crystal; symmetry; method; bulk modulus B_0 [GPa]
Zr2TeSe3; Cm; DFT-r2SCAN; 42
Be2ZnHgS4; Pm; DFT-PBEsol; 80